At the r2SCAN meta-GGA level, IrO2 (P42/mnm) (rutile-type structure, in shear on (001) along [010], other stresses relaxed) (remark: not checked against measurements; run without spin, though a magnetic state lies lower at the highest stress) shows a γ_eng at τ_peak of 35 %.

According to r²SCAN molecular dynamics, the recoil ejection of Si from the surface of Si(100)-(2×1):Cl with one Cl per dimer Si atom (Si kicked along the outward surface normal with 13.44 eV, bonded by 4 Si-Si bonds, 3.15 Å beneath the topmost atom, 1.18 nm² supercell, T = 0 K, single trajectory) has an atomic-sphere-projected spin magnetic moment of the silicon at 59.55 fs into the trajectory of 0.00 Bohr magnetons, an atomic-sphere-projected spin magnetic moment of the silicon at 75.25 fs into the trajectory of 0.29 Bohr magnetons, an atomic-sphere-projected spin magnetic moment of the silicon at 93.17 fs into the trajectory of 0.32 Bohr magnetons, an atomic-sphere-projected spin magnetic moment of the silicon at 114.98 fs into the trajectory of 0.48 Bohr magnetons, an atomic-sphere-projected spin magnetic moment of the silicon at 142.18 fs into the trajectory of 0.54 Bohr magnetons and an atomic-sphere-projected spin magnetic moment of the silicon at 170.3 fs into the trajectory of 0.52 Bohr magnetons.

At the RPBE//r²SCAN+rVV10 level, the reaction O-H* + SiCl4 → O-SiCl3* + HCl (first ligand exchange) on Ge(100)-(2×1) with one OH and one H per dimer, all OH on the same side of the dimer row (cell cross-section 1.28 nm² parallel to the surface) (remark: not checked against measurements) shows an E_ads before reaction (negative = bound) of 0.85 eV, an E(separated products) − E(separated reactants) of 0.22 eV, an energy change from separated reactants to products still adsorbed on the surface of 0.33 eV and a desorption energy of the gaseous product of -0.11 eV.

At the r²SCAN+rVV10 level, a C atom (bonded to 3 H and C) of intact adsorbed acetic acid on pristine copper (100) substrate (coverage = 0.99/nm2) shows a C–H bond length of 1.09 Å, a C-C bond distance of 1.49 Å and a Δz above the uppermost heavy atom of the adsorbate-free surface of 4.5 Å.

According to LAK on r²SCAN geometries, an H atom (neighbours In at 1.81 Å (which has 4 O), In at 1.92 Å (5 O); nearest O at 2.75 and 2.85 Å) at an O vacancy holding one H (charge 0; as H on metal; the missing O was bonded to 3 In; nearest metals In at 2.1 Å, In at 2.2 Å, In at 2.8 Å, In at 3.5 Å and Zn at 3.6 Å) in In-Zn-O in the amorphous phase (In:Zn at. ratio 1:5) (remark: a learned potential made the glass; it may ionize in a larger cell; this form is never the stable one in HSE06) has a site-projected s spin magnetisation (PAW sphere) of 0.012 electrons.

According to RPBE on r²SCAN geometries, interstitial Y in WN (Pm-3m) (remark: not checked against measurements) has an E_sol(Y) vs. bulk Y of 0.69 eV.

According to r2SCAN meta-GGA, diffusion of the pair of substitutional Sn and a vacancy on Si sites in bulk C11b MoSi2 (remark: not checked against measurements) has a diffusion barrier of 0.85 eV.

According to DD-PBE0 on HSE06 geometries, a carbon–chlorine defect pair (C_O–Cl_O) in monoclinic O2Zr (charge -2, spin 1/2, on the O site with 4 Zr at a mean 2.21 Å and the O site with 3 Zr at a mean 2.09 Å, about C1 symmetry, nucleus: Zr with 7 O at 2.06 to 2.29 Å, 5.55 Å from the atom with the most spin) (remark: not checked against measurements) has a ⁹¹Zr quadrupole coupling constant CQ of -25.3 MHz.

According to harmonic transition-state theory on RPBE//rev-vdW-DF2, the reaction NiCp2* → Ni(cyclo[CCHCHCHCH])(Cp)* + H* on Ni/Si-terminated NiSi(111) precovered with 2.6 N(CH3)2 per nm² (1.54 nm² cell) (remark: may be too fast, as any rise to the separated fragments isn't counted; the reactant is unbound in this method, so this means little) has a log10 k_fwd (s⁻¹) at 200 °C of 6.6, a log10 k_fwd (s⁻¹) at 300 °C of 7.9 and a log10 k_fwd (s⁻¹) at 400 °C of 8.8.

At the BEEF-vdW on rev-vdW-DF2 geometries level, an ordered monolayer of the sulfonic acid C8H18O3S (R-SO3H → RSO3* + H*, R = octyl, H* on a surface anion) on bare hexagonal La2O3(0001) (3.74 molecules per nm², 2 per cell) (remark: not checked against measurements; includes a rearrangement of the surface) shows a grafting energy per molecule from the vapour onto the ungrafted surface (favourable when negative) of -2.72 eV.

According to DD-PBE0 on HSE06 geometries, an oxygen–silicon defect pair (O_P–Si_In) in zinc-blende InP (charge +1, spin 1/2, about Cs symmetry, nucleus: In with 3 P at 2.54 to 2.56 Å, with the most spin, mean of 2 alike) (remark: this charge is never the stable one; the isotropic part lacks core polarization) has a ¹¹⁵In isotropic hyperfine constant of 859 MHz and an axial hyperfine parameter b for indium-115 (with A∥ = a + 2b) of 65.3 MHz.

At the HSE06 hybrid DFT level, Si-site Sn near the boundary between SiO2 and polar-face 4H-SiC (1.2 Å into the amorphous SiO2 from interface 2, the C face, (000-1), of 4H-SiC against SiO2, at a site bonded to 1 C + 3 O) (remark: one site in one model; includes a wider rearrangement of the stack; its depth differs with its charge; this method missed its lab check; includes rebonding) shows a vertical charge transition level (charge -1 to 0) above the valence-band maximum of 4H-SiC of 0.68 eV, a relaxation energy after the vertical transition from charge -1 to 0 of 1.81 eV and a ΔQ between the relaxed geometries of charge states 0 and -1 of 18.1 amu^½ Å.

At the r²SCAN+rVV10 level, the band of the bend of OH bonded to In and Zn (mixed with the Ga-O stretch of O bonded to Ga and Si; the lower in wavenumber of 2 such; one mode per cell) at the reacting site after the step O-H* + O-SiH2(NHtBu)* → (O)2SiH2* + tBuNH2 (earlier: SiH2(NHtBu)2 binds at O-H and loses NHtBu as tBuNH2) on amorphous InGaZnO4 with 6.9 OH per nm² (1.2 nm² cell) (remark: such values missed their lab check in r2SCAN+rVV10; one small patch, and a learned potential made the glass; the product may have lower forms; less sure, as it couples to atoms that were held) shows an ω_harm of 536 cm⁻¹.

According to HISS, near-interfacial O_i defect in a SiO2/Si3N4 stack (3.0 Å from interface 1 in a-SiO2, bonded to 2 Si for q = 0 and to 2 Si for q = -2) (remark: one site in one model; shallow levels aren't counted; the defect moves or rebonds away from this site; its depth differs with its charge) has an equilibrium charge state for EF = E_VBM of a-Si3N4 of 0.00 e and a stable charge state at the CBM of amorphous Si3N4 of -2 e.

According to LAK on r²SCAN geometries, an O atom (bonded to 3 In; 3.14 Å from the defect) at interstitial H (charge +1; as a hydroxyl; nearest metals In at 2.6 Å, In at 2.8 Å, In at 2.9 Å, In at 2.9 Å and In at 3.1 Å) in In-Zn-O in the amorphous phase (In:Zn at. ratio 5:1) (remark: such values missed their lab check; a learned potential made the glass; the sign means little, as η is near 1) has a ¹⁷O quadrupolar coupling constant C_Q of 4.26 MHz.

At the r²SCAN ΔSCF on r²SCAN+rVV10 geometries level, an O atom (in C5H13O2Si; bonded to C and Si; accepting an H bond from O; one of 2 alike) of the adsorbed product of the step O-H* + Si(nPr)(OMe)3 → O-Si(nPr)(OMe)2* + MeOH on α-cristobalite SiO2 (101) with silanol number αOH = 4.9 nm⁻² (single silanols) (coverage = 0.61/nm2) (remark: not checked against measurements; the product may have lower forms) shows a core-level O 1s binding-energy shift (relative to O bonded to C and Si in gaseous Si(nPr)(OMe)3) of 0.55 eV.

At the r2SCAN meta-GGA level, AlAs (aluminum arsenide) (F-43m, #216) (fully relaxed (001)[100] shear deformation) (remark: on a k-mesh that may miss the band edges) shows a computed band-gap energy under 0% shear deformation of 1.81 eV, a computed band-gap energy under 1.4% shear deformation of 1.74 eV, a computed band-gap energy under 3.5% shear deformation of 1.58 eV, a computed band-gap energy under 7% shear deformation of 1.24 eV, a computed band-gap energy under 10.5% shear deformation of 0.85 eV and a computed band-gap energy under 14% shear deformation of 0.46 eV.

According to HSE06 on r²SCAN geometries, an In atom (bonded to 6 O; 3.78 Å from the defect) at interstitial H (charge -1; as H on metal; nearest metals Zn at 1.7 Å, Ga at 1.9 Å, Zn at 2.4 Å, Ga at 2.5 Å and In at 3.4 Å) in a-In–Ga–Zn–O with cation ratio In:Ga:Zn = 1:2:1 (remark: such values missed their lab check, which had only other elements; a learned potential made the glass; usually not the lowest form at this charge; the sign means little, as η is near 1) has a ¹¹⁵In nuclear quadrupole coupling constant (C_Q) of 203 MHz.

At the optB88-vdW//rev-vdW-DF2 level, CH2OH_ad on the rhodium (111) facet already bearing Cp ligands at a surface density of 1.9 nm⁻² (1.57 nm² of surface per periodic cell) (remark: the same calculation in rev-vdW-DF2 missed its lab check on clean surfaces) shows a formation energy taking CH4(g), H2O(g) and H2(g) as reference states of 0.97 eV.

At the r²SCAN ΔSCF on r²SCAN+rVV10 geometries level, a C atom (in C5HF6O2; bonded to H and 2 C) of reacted hexafluoroacetylacetone (enol) (split into C5HF6O2 (on Hf) and H (on O)) on fluorinated monoclinic HfO2(001) with 7.6 × 10¹⁴ bridging F atoms/cm² (coverage = 0.95/nm2) (remark: not checked against measurements; one of several forms of this termination; the surface is metastable, as it has a lower form; other products may be lower) shows a C 1s core-electron binding energy shift (ΔCEBE) relative to C bonded to H and 2 C in the free Hhfac molecule of -1.10 eV, an initial-state part of the C 1s shift (relative to C bonded to H and 2 C in gaseous Hhfac) of 0.13 eV and a final-state (screening) part of the C 1s shift (relative to C bonded to H and 2 C in gaseous Hhfac) of -1.23 eV.

At the rev-vdW-DF2 on r²SCAN+rVV10 geometries level, the reaction Nb-O + H2 → Nb-H + H-O of one molecule with one Nb-O bond in vitreous Nb2O5 (one typical bond, r = 2 Å, θ(Nb–O–Nb) = 163°, nearest neighbors of attacked Nb: 6 O, of leaving O: 2 Nb) (remark: the same calculation in r2SCAN+rVV10 missed its lab check on reaction energies; a learned potential made the glass; other bonds change too; the search is unsure in glasses with a metal; reducing the cations instead may be far more favourable; the attacked bond doesn't fully break) shows a net reaction energy E_rxn (reference: molecule in vacuum and empty glass matrix, negative values favorable) of 1.19 eV.

At the r2SCAN meta-GGA level, an O atom in an interstitial position near the boundary between orthorhombic Hf0.5Zr0.5O2(100) and amorphous Al2O3 (0.6 Å into the orthorhombic Hf0.5Zr0.5O2 from interface 1, bonded to 1 Al + 1 Hf + 1 O + 1 Zr at charge +2, bonded to 1 Al + 1 Hf + 1 Zr at charge -2) (remark: one site in one model; the defect moves or rebonds away from this site; the same calculation in HSE06 missed its lab check) shows a CTL (+2/0) relative to the o-Hf0.5Zr0.5O2 VBM of 0.51 eV and a CTL (0/-2) relative to the o-Hf0.5Zr0.5O2 VBM of 1.59 eV.

According to HSE06 (partly with r²SCAN force constants) + T-matrix and Boltzmann transport, substitutional iodine in C (Fd-3m, #227) (q = +2, 1 unpaired spin, without phonon-carrier scattering) (remark: the same calculation in r2SCAN missed its lab check on dopants that give free carriers; leaves out scattering by the defect's spin or reorientation; from a small supercell, whose images affect the defect strongly) has a defect concentration nd that lowers κL by 10% at 300 K of 6.3e+17 per cm³ and a defect concentration nd that lowers κL by 50% at 300 K of 9.3e+18 per cm³.

According to rev-vdW-DF2, an ordered monolayer of the phosphonic acid C18H39O3P (R-PO(OH)2 → RPO3H* + H*, R = octadecyl, H* on a surface anion) on bare tetragonal SrTiO3(001), TiO2-ended (surface density 2.2 molecules per nm², 2 in each cell) (remark: not checked against measurements) has a grafting energy per molecule from the vapour onto the ungrafted surface (favourable when negative) of -4.29 eV and a SAM formation energy per area vs the unfunctionalized surface and gas-phase precursor (favorable when negative) of -9.5 eV/nm².